| Compound | System | Method | Remark | Result |
|---|---|---|---|---|
| gas-phase reaction SiH3(OiPr) → SiH3 + OiPr | - | a collision-limit estimate on r2SCAN-D4//PBE0-D3(BJ) | not checked against measurements | maximum possible log10 k∞ at 200 °C, k∞ in s⁻¹ -29.2; maximum possible log10 k∞ at 300 °C, k∞ in s⁻¹ -20.9; maximum possible log10 k∞ at 400 °C, k∞ in s⁻¹ -15.0 |
| EtSH adsorbed on Si(111), with one Cl on each top Si atom | coverage 0.87 per nm², intact | ωB97M-V//r2SCAN+rVV10 | not checked against measurements | adsorption energy, defined as E(adsorbate/surface) − E(surface) − E(free adsorbate) -0.28 eV |